Computed values

Crystal	Symmetry	Case	Method	Remark	Enthalpy of formation [eV per atom]
GeBi2Se2Te2	I-4m2	-	r2SCAN	-	-0.11
V₄TlO₈	P1	-	PBE+U	-	-2.34
YAl₄BN₆	P3m1	-	WC	doubtful: it includes the strain energy of another functional's geometry	-1.37
Sr₂TiTaO₆	P4/mmm	-	LDA	-	-3.44
Pd₃Cu₃Sn₂	Pmm2	-	PBE	-	-0.17
VSi₅C₆	P3m1	-	PET-OMat-S (machine-learned potential)	-	-0.15
Ba₂TiTaO₆	P4/mmm	-	RPBE	doubtful: it includes the strain energy of another functional's geometry	-2.80
La₂MnAl₈	P4/mmm	-	r2SCAN+rVV10	doubtful: it includes the strain energy of another functional's geometry	-0.25
In₂Ga₄P₃As₃	P3m1	-	PBE	-	-0.27
Ti₂NbTaSi₈	Pmm2	-	LDA	doubtful: it includes the strain energy of another functional's geometry	-0.53
Cu₃In₃Sb₂	Pmm2	-	TPSS	doubtful: it includes the strain energy of another functional's geometry	0.14
Al₇P₄As₃	R3m	R3m order with 14% unlike pairs	PET-OMAD-S (machine-learned potential)	-	-0.50